Computed values

1. CdIn4Sb4Se (R3m), at 300 K: r²SCAN+rVV10 median free path (heat carriers) 160 nm, median speed (heat carriers) 1.8 km/s, median lifetime (heat carriers) 89 ps